Simulation summary

Q: What does transition-state theory on r2SCAN+rVV10 give for the reaction Ru(tmm)(CO)3 → Ru(tmm)(CO)2* + CO (Ru(tmm)(CO)3 = tricarbonyl(trimethylenemethane)ruthenium) at a full inhibitor layer of trimethoxy(propyl)silane (bound by Si(nPr)(OMe)3 + H* → SiC5H13O2* + CH4O; 2.8 per nm²) on amorphous SiO2 with 4.1 OH per nm² (1.45 nm² cell, gas at 10 Pa) (remark: not checked against measurements; a structure isn't fully relaxed; from a constrained structure, not a true saddle; one patch of a glass that a learned potential made; the final products' energy is unknown; the slab has a lower form; with estimated vibrations)?
A: The log10 of the net rate per site in s⁻¹, ignoring competing reactions (150 °C) is -74.3, the log10 of the net rate per site in s⁻¹, ignoring competing reactions (250 °C) is -60.5 and the log10 of the net rate per site in s⁻¹, ignoring competing reactions (350 °C) is -51.0.